Calculated properties

## Zr2WMoN4 (space group Cm)
GGA-PBEsol results
atomic volume: 10.9 Å³ per atom